| Crystal | Case | Theory | Remark | Activation barrier (from the adsorbed state) [eV] | Transition-state energy (relative to the separated reactants) [eV] |
|---|---|---|---|---|---|
| Cu$_2$O(100) slab with 5.6 bridge-bonded OH per nm² (native Cu oxide model) | reaction Ru(acac)2(CO)2 → Ru(acac)(CO)2* + acac* (Ru(acac)2(CO)2 = bis(acetylacetonato)dicarbonylruthenium), 1.43 nm² supercell | HSE06-D3(BJ)//r2SCAN+rVV10 | r2SCAN+rVV10 missed its lab check on barriers; a lower path may exist | 1.23 | 0.03 |